Computed values

amorphous In-Ga-Zn-O (In:Ga:Zn = 2:1:1), O atom (bonded to 3 In and 1 Zn; 3.38 Å from the defect) at interstitial H (charge -1; as a hydroxyl; nearest metals Zn at 2.5 Å, Ga at 2.8 Å, In at 2.8 Å, In at 3.0 Å and In at 3.0 Å) / r2SCAN (remark: not checked against measurements; a learned potential made the glass; it may ionize in a larger cell; metals trap two of the electrons, and in HSE06 such forms are almost never as stable as charge +1; without the cell's charged background, about 0.2 eV higher per unit of positive charge; with the core hole its sign may differ) / O 1s binding energy shift without final-state effects, relative to the O average in the defect-free film: -0.19 eV / initial-state chemical shift of the O 1s XPS binding energy from the same atom's defect-free value: -0.19 eV
amorphous In-Ga-Zn oxide (In:Ga:Zn = 4:1:1), O atom (bonded to 2 In, 1 Ga and 1 Zn; 2.45 Å from the defect) at interstitial H (charge -1; as H on metal; nearest metals Zn at 1.8 Å, In at 1.8 Å, In at 2.8 Å, Ga at 2.9 Å and In at 3.0 Å) / r2SCAN (remark: not checked against measurements; a learned potential made the glass; usually not the lowest form at this charge; without the cell's charged background, about 0.2 eV higher per unit of positive charge; with the core hole its sign may differ) / O 1s binding energy shift without final-state effects, relative to the O average in the defect-free film: -0.49 eV / initial-state chemical shift of the O 1s XPS binding energy from the same atom's defect-free value: -0.04 eV
amorphous In-Ga-Zn-O (In:Ga:Zn = 3:1:2), O atom (bonded to 2 Ga and 2 Zn; 3.09 Å from the defect) at an O vacancy holding one H (charge +1; as H on metal; the missing O was bonded to 2 In and 1 Ga; nearest metals In at 2.0 Å, In at 2.4 Å, Ga at 2.4 Å, Ga at 3.2 Å and Zn at 3.5 Å) / r2SCAN (remark: not checked against measurements; a learned potential made the glass; without the cell's charged background, about 0.2 eV higher per unit of positive charge; with the core hole its sign may differ) / O 1s binding energy shift without final-state effects, relative to the O average in the defect-free film: 0.43 eV / initial-state chemical shift of the O 1s XPS binding energy from the same atom's defect-free value: 0.01 eV
amorphous InGaO_x (In/Ga = 3/1), O atom (bonded to 4 In; 3.46 Å from the defect) at interstitial H (charge +1; as a hydroxyl; nearest metals In at 2.6 Å, In at 2.6 Å, Ga at 2.8 Å, In at 2.8 Å and In at 3.2 Å) / r2SCAN (remark: not checked against measurements; a learned potential made the glass; includes a lasting rearrangement of the glass; without the cell's charged background, about 0.2 eV higher per unit of positive charge; with the core hole its sign may differ) / O 1s binding energy shift without final-state effects, relative to the O average in the defect-free film: 0.10 eV / initial-state chemical shift of the O 1s XPS binding energy from the same atom's defect-free value: -0.16 eV
amorphous In-Ga-Zn-O (In:Ga:Zn = 2:2:1), O atom (bonded to 2 In and 1 Ga; to 3 In and 1 Ga without the defect; 1.78 Å from the defect) at interstitial H (charge -1; as a hydroxyl; nearest metals In at 2.6 Å, In at 2.6 Å, In at 2.7 Å, Ga at 2.8 Å and In at 2.8 Å) / r2SCAN (remark: not checked against measurements; a learned potential made the glass; it may ionize in a larger cell; metals trap two of the electrons, and in HSE06 such forms are almost never as stable as charge +1; without the cell's charged background, about 0.2 eV higher per unit of positive charge; with the core hole its sign may differ) / O 1s binding energy shift without final-state effects, relative to the O average in the defect-free film: 0.35 eV / initial-state chemical shift of the O 1s XPS binding energy from the same atom's defect-free value: -0.58 eV
amorphous In-Ga-Zn-O (In:Ga:Zn = 1:1:4), O atom (bonded to 1 In and 3 Zn; 3.61 Å from the defect) at interstitial H (charge -1; as a hydroxyl; nearest metals Zn at 2.2 Å, Zn at 2.7 Å, In at 2.7 Å, Zn at 2.7 Å and Zn at 2.8 Å) / r2SCAN (remark: not checked against measurements; a learned potential made the glass; it may ionize in a larger cell; metals trap two of the electrons, and in HSE06 such forms are almost never as stable as charge +1; without the cell's charged background, about 0.2 eV higher per unit of positive charge; with the core hole its sign may differ) / O 1s binding energy shift without final-state effects, relative to the O average in the defect-free film: -0.30 eV / initial-state chemical shift of the O 1s XPS binding energy from the same atom's defect-free value: -0.07 eV
amorphous In-Ga-Zn-O (In:Ga:Zn = 1:1:2), O atom (bonded to 1 In and 3 Zn; 2.65 Å from the defect) at interstitial H (charge -1; as a hydroxyl; nearest metals Zn at 2.3 Å, Zn at 2.4 Å, In at 2.5 Å, Zn at 2.8 Å and Zn at 3.1 Å) / r2SCAN (remark: not checked against measurements; a learned potential made the glass; metals trap two of the electrons, and in HSE06 such forms are almost never as stable as charge +1; without the cell's charged background, about 0.2 eV higher per unit of positive charge; with the core hole its sign may differ) / O 1s binding energy shift without final-state effects, relative to the O average in the defect-free film: -0.21 eV / initial-state chemical shift of the O 1s XPS binding energy from the same atom's defect-free value: -0.23 eV
amorphous InGaZnO4, O atom (bonded to 2 In, 1 Ga and 1 Zn; 2.93 Å from the defect) at an O vacancy (charge 0; the missing O was bonded to 3 In and 1 Ga; nearest metals In at 1.5 Å, In at 2.1 Å, Ga at 2.5 Å, In at 2.8 Å and Ga at 3.5 Å) / r2SCAN (remark: not checked against measurements; a learned potential made the glass; with the core hole its sign may differ) / O 1s binding energy shift without final-state effects, relative to the O average in the defect-free film: 0.20 eV / initial-state chemical shift of the O 1s XPS binding energy from the same atom's defect-free value: -0.10 eV
amorphous In-Ga-Zn oxide (In:Ga:Zn = 1:3:2), O atom (bonded to 2 Ga and 1 Zn; 2.91 Å from the defect) at interstitial H (charge -1; as H on metal; nearest metals Zn at 1.7 Å, Zn at 1.7 Å, Zn at 2.4 Å, Zn at 3.1 Å and In at 3.1 Å) / r2SCAN (remark: not checked against measurements; a learned potential made the glass; usually not the lowest form at this charge; without the cell's charged background, about 0.2 eV higher per unit of positive charge; with the core hole its sign may differ) / O 1s binding energy shift without final-state effects, relative to the O average in the defect-free film: 0.20 eV / initial-state chemical shift of the O 1s XPS binding energy from the same atom's defect-free value: 0.07 eV
amorphous In-Ga-Zn-O (In:Ga:Zn = 2:3:1), O atom (bonded to 1 In and 2 Ga; 2.92 Å from the defect) at an O vacancy (charge 0; the missing O was bonded to 1 In and 2 Ga; nearest metals Ga at 1.5 Å, Ga at 1.5 Å, In at 2.3 Å, Ga at 2.7 Å and Ga at 3.5 Å) / r2SCAN (remark: not checked against measurements; a learned potential made the glass; with the core hole its sign may differ) / O 1s binding energy shift without final-state effects, relative to the O average in the defect-free film: -0.02 eV / initial-state chemical shift of the O 1s XPS binding energy from the same atom's defect-free value: -0.31 eV
amorphous In-Ga-Zn-O (In:Ga:Zn = 2:1:3), O atom (bonded to 1 In, 1 Ga and 2 Zn; 3.90 Å from the defect) at an O vacancy (charge +2; the missing O was bonded to 2 In and 2 Zn; nearest metals Zn at 2.5 Å, Zn at 2.5 Å, In at 2.5 Å, In at 3.0 Å and Zn at 3.1 Å) / r2SCAN (remark: not checked against measurements; a learned potential made the glass; without the cell's charged background, about 0.2 eV higher per unit of positive charge; with the core hole its sign may differ) / O 1s binding energy shift without final-state effects, relative to the O average in the defect-free film: 0.65 eV / initial-state chemical shift of the O 1s XPS binding energy from the same atom's defect-free value: 0.01 eV
amorphous GaZnO_x (Ga/Zn = 1/1), O atom (bonded to 2 Ga and 1 Zn; 3.25 Å from the defect) at interstitial H (charge -1; as a hydroxyl; nearest metals Zn at 2.5 Å, Ga at 2.6 Å, Zn at 2.6 Å, Zn at 2.6 Å and Zn at 2.6 Å) / r2SCAN (remark: not checked against measurements; a learned potential made the glass; it may ionize in a larger cell; metals trap two of the electrons, and in HSE06 such forms are almost never as stable as charge +1; includes a lasting rearrangement of the glass; without the cell's charged background, about 0.2 eV higher per unit of positive charge; with the core hole its sign may differ) / O 1s binding energy shift without final-state effects, relative to the O average in the defect-free film: 0.04 eV / initial-state chemical shift of the O 1s XPS binding energy from the same atom's defect-free value: -0.30 eV
amorphous InZnO_x (In/Zn = 1/2), O atom (bonded to 1 In and 3 Zn; 3.46 Å from the defect) at an O vacancy holding one H (charge -1; as H on metal; the missing O was bonded to 2 In and 2 Zn; nearest metals Zn at 1.9 Å, Zn at 2.0 Å, In at 2.2 Å, In at 2.4 Å and Zn at 3.3 Å) / r2SCAN (remark: not checked against measurements; a learned potential made the glass; it may ionize in a larger cell; metals trap two of the electrons, and in HSE06 such forms are almost never as stable as charge +1; without the cell's charged background, about 0.2 eV higher per unit of positive charge; with the core hole its sign may differ) / O 1s binding energy shift without final-state effects, relative to the O average in the defect-free film: 0.14 eV / initial-state chemical shift of the O 1s XPS binding energy from the same atom's defect-free value: 0.04 eV
amorphous In-Ga-Zn-O (In:Ga:Zn = 3:2:1), O atom (bonded to 1 In, 1 Ga and 1 Zn; 3.17 Å from the defect) at an O vacancy holding two H (charge +2; as one H on metal and a hydroxyl; the missing O was bonded to 2 In and 1 Zn; nearest metals In at 1.9 Å, Zn at 2.3 Å, In at 2.6 Å, Ga at 2.9 Å and Ga at 3.3 Å) / r2SCAN (remark: not checked against measurements; a learned potential made the glass; without the cell's charged background, about 0.2 eV higher per unit of positive charge; with the core hole its sign may differ) / O 1s binding energy shift without final-state effects, relative to the O average in the defect-free film: -0.20 eV / initial-state chemical shift of the O 1s XPS binding energy from the same atom's defect-free value: 0.20 eV
amorphous InZnO_x (In/Zn = 2/1), O atom (bonded to 3 In and 1 Zn; 3.30 Å from the defect) at an O vacancy holding two H (charge +2; as one H on metal and a hydroxyl; the missing O was bonded to 4 In; nearest metals In at 2.1 Å, In at 2.2 Å, In at 2.7 Å, In at 3.1 Å and In at 3.5 Å) / r2SCAN (remark: not checked against measurements; a learned potential made the glass; without the cell's charged background, about 0.2 eV higher per unit of positive charge; with the core hole its sign may differ) / O 1s binding energy shift without final-state effects, relative to the O average in the defect-free film: 0.09 eV / initial-state chemical shift of the O 1s XPS binding energy from the same atom's defect-free value: 0.27 eV
amorphous InZnO_x (In/Zn = 5/1), O atom (bonded to 3 In; 2.67 Å from the defect) at interstitial H (charge -1; as H on metal; nearest metals In at 1.9 Å, In at 2.0 Å, In at 2.2 Å, In at 3.2 Å and Zn at 3.3 Å) / r2SCAN (remark: not checked against measurements; a learned potential made the glass; usually not the lowest form at this charge; without the cell's charged background, about 0.2 eV higher per unit of positive charge; with the core hole its sign may differ) / O 1s binding energy shift without final-state effects, relative to the O average in the defect-free film: -0.15 eV / initial-state chemical shift of the O 1s XPS binding energy from the same atom's defect-free value: -0.19 eV
amorphous InGaO_x (In/Ga = 2/1), O atom (bonded to 3 Ga; 3.56 Å from the defect) at an O vacancy (charge 0; the missing O was bonded to 3 In and 1 Ga; nearest metals In at 1.7 Å, In at 2.0 Å, Ga at 2.2 Å, In at 2.7 Å and Ga at 3.3 Å) / r2SCAN (remark: not checked against measurements; a learned potential made the glass; includes a lasting rearrangement of the glass; with the core hole its sign may differ) / O 1s binding energy shift without final-state effects, relative to the O average in the defect-free film: 0.70 eV / initial-state chemical shift of the O 1s XPS binding energy from the same atom's defect-free value: 0.05 eV
amorphous Ga-Zn oxide (Ga:Zn = 5:1), O atom (bonded to 2 Ga and 1 Zn; 2.60 Å from the defect) at an O vacancy holding one H (charge +1; as H on metal; the missing O was bonded to 3 Ga; nearest metals Ga at 2.0 Å, Ga at 2.4 Å, Ga at 2.5 Å, Ga at 3.1 Å and Zn at 3.5 Å) / r2SCAN (remark: not checked against measurements; a learned potential made the glass; without the cell's charged background, about 0.2 eV higher per unit of positive charge; with the core hole its sign may differ) / O 1s binding energy shift without final-state effects, relative to the O average in the defect-free film: 0.03 eV / initial-state chemical shift of the O 1s XPS binding energy from the same atom's defect-free value: -0.02 eV
amorphous InGaO_x (In/Ga = 1/1), O atom (bonded to 1 In and 2 Ga; 3.17 Å from the defect) at an O vacancy (charge +2; the missing O was bonded to 1 In and 2 Ga; nearest metals Ga at 1.9 Å, In at 2.5 Å, Ga at 2.7 Å, In at 3.4 Å and Ga at 3.5 Å) / r2SCAN (remark: not checked against measurements; a learned potential made the glass; includes a lasting rearrangement of the glass; without the cell's charged background, about 0.2 eV higher per unit of positive charge; with the core hole its sign may differ) / O 1s binding energy shift without final-state effects, relative to the O average in the defect-free film: -0.52 eV / initial-state chemical shift of the O 1s XPS binding energy from the same atom's defect-free value: -0.32 eV
amorphous In2O3, O atom (bonded to 4 In; 3.31 Å from the defect) at interstitial H (charge +1; as a hydroxyl; nearest metals In at 2.5 Å, In at 2.5 Å, In at 2.6 Å, In at 2.7 Å and In at 2.8 Å) / r2SCAN (remark: not checked against measurements; a learned potential made the glass; without the cell's charged background, about 0.2 eV higher per unit of positive charge; with the core hole its sign may differ) / O 1s binding energy shift without final-state effects, relative to the O average in the defect-free film: 0.22 eV / initial-state chemical shift of the O 1s XPS binding energy from the same atom's defect-free value: 0.15 eV
amorphous In-Ga-Zn-O (In:Ga:Zn = 5:1:6), O atom (bonded to 3 In; to 4 In without the defect; 2.91 Å from the defect) at an O vacancy holding one H (charge -1; as H on metal; the missing O was bonded to 1 In, 1 Ga and 1 Zn; nearest metals Ga at 1.8 Å, Zn at 2.1 Å, In at 2.7 Å, In at 3.0 Å and Zn at 3.0 Å) / r2SCAN (remark: not checked against measurements; a learned potential made the glass; it may ionize in a larger cell; metals trap two of the electrons, and in HSE06 such forms are almost never as stable as charge +1; includes a lasting rearrangement of the glass; without the cell's charged background, about 0.2 eV higher per unit of positive charge; with the core hole its sign may differ) / O 1s binding energy shift without final-state effects, relative to the O average in the defect-free film: 0.09 eV / initial-state chemical shift of the O 1s XPS binding energy from the same atom's defect-free value: 0.09 eV
amorphous InZnO_x (In/Zn = 1/1), O atom (bonded to 3 In and 1 Zn; 3.66 Å from the defect) at interstitial H (charge -1; as a hydroxyl; nearest metals In at 2.3 Å, In at 2.7 Å, Zn at 2.8 Å, In at 2.8 Å and Zn at 3.0 Å) / r2SCAN (remark: not checked against measurements; a learned potential made the glass; it may ionize in a larger cell; metals trap two of the electrons, and in HSE06 such forms are almost never as stable as charge +1; includes a lasting rearrangement of the glass; without the cell's charged background, about 0.2 eV higher per unit of positive charge; with the core hole its sign may differ) / O 1s binding energy shift without final-state effects, relative to the O average in the defect-free film: -0.04 eV / initial-state chemical shift of the O 1s XPS binding energy from the same atom's defect-free value: -0.17 eV
amorphous GaZnO_x (Ga/Zn = 1/2), O atom (of a hydroxyl; neighbours Zn at 2.03 Å (which has 4 O), Zn at 2.12 Å (4 O), Zn at 2.13 Å (4 O); H at 0.972 Å; 0.97 Å from the defect) at interstitial H (charge +1; as a hydroxyl; nearest metals Zn at 2.5 Å, Zn at 2.5 Å, Zn at 2.5 Å, Zn at 2.9 Å and Ga at 2.9 Å) / r2SCAN (remark: not checked against measurements; a learned potential made the glass; without the cell's charged background, about 0.2 eV higher per unit of positive charge; with the core hole its sign may differ) / O 1s binding energy shift without final-state effects, relative to the O average in the defect-free film: 1.07 eV / initial-state chemical shift of the O 1s XPS binding energy from the same atom's defect-free value: 1.27 eV
amorphous In-Ga-Zn-O (In:Ga:Zn = 4:2:3), O atom (of a hydroxyl; neighbours Zn at 1.96 Å (which has 3 O), In at 2.08 Å (6 O); H at 0.970 Å; 0.97 Å from the defect) at an O vacancy holding two H (charge +2; as one H on metal and a hydroxyl; the missing O was bonded to 3 In and 1 Zn; nearest metals In at 2.0 Å, Zn at 2.1 Å, In at 2.3 Å, In at 2.7 Å and Ga at 3.1 Å) / r2SCAN (remark: not checked against measurements; a learned potential made the glass; without the cell's charged background, about 0.2 eV higher per unit of positive charge; with the core hole its sign may differ) / O 1s binding energy shift without final-state effects, relative to the O average in the defect-free film: 0.50 eV / initial-state chemical shift of the O 1s XPS binding energy from the same atom's defect-free value: 1.45 eV
amorphous In-Ga-Zn oxide (In:Ga:Zn = 3:1:1), O atom (bonded to 2 In and 1 Zn; 2.70 Å from the defect) at an O vacancy (charge +2; the missing O was bonded to 2 In and 2 Zn; nearest metals In at 2.2 Å, In at 2.3 Å, Zn at 2.4 Å, Zn at 2.8 Å and Zn at 3.0 Å) / r2SCAN (remark: not checked against measurements; a learned potential made the glass; without the cell's charged background, about 0.2 eV higher per unit of positive charge; with the core hole its sign may differ) / O 1s binding energy shift without final-state effects, relative to the O average in the defect-free film: -0.24 eV / initial-state chemical shift of the O 1s XPS binding energy from the same atom's defect-free value: 0.30 eV
amorphous InGaO_x (In/Ga = 1/2), O atom (bonded to 2 In and 2 Ga; 3.04 Å from the defect) at interstitial H (charge +1; as a hydroxyl; nearest metals Ga at 2.3 Å, In at 2.5 Å, Ga at 2.7 Å, Ga at 2.8 Å and In at 3.1 Å) / r2SCAN (remark: not checked against measurements; a learned potential made the glass; without the cell's charged background, about 0.2 eV higher per unit of positive charge; with the core hole its sign may differ) / O 1s binding energy shift without final-state effects, relative to the O average in the defect-free film: -0.02 eV / initial-state chemical shift of the O 1s XPS binding energy from the same atom's defect-free value: 0.16 eV
amorphous InZnO_x (In/Zn = 1/3), O atom (bonded to 1 In and 2 Zn; 3.25 Å from the defect) at an O vacancy holding one H (charge +1; as H on metal; the missing O was bonded to 2 In and 2 Zn; nearest metals Zn at 1.8 Å, In at 2.2 Å, In at 2.4 Å, Zn at 2.6 Å and Zn at 3.0 Å) / r2SCAN (remark: not checked against measurements; a learned potential made the glass; without the cell's charged background, about 0.2 eV higher per unit of positive charge; with the core hole its sign may differ) / O 1s binding energy shift without final-state effects, relative to the O average in the defect-free film: -0.16 eV / initial-state chemical shift of the O 1s XPS binding energy from the same atom's defect-free value: -0.02 eV